First-principles data

At the PET-MAD-S 1.6 (machine-learned potential) level, La2Ag4LiMg in P4/mmm shows a single-crystal elastic constant C11 of 30.40 GPa, a single-crystal elastic constant C12 of 76.08 GPa, a single-crystal elastic constant C13 of 48.69 GPa, a single-crystal elastic constant C33 of 55.66 GPa and a single-crystal elastic constant C44 of -19.29 GPa.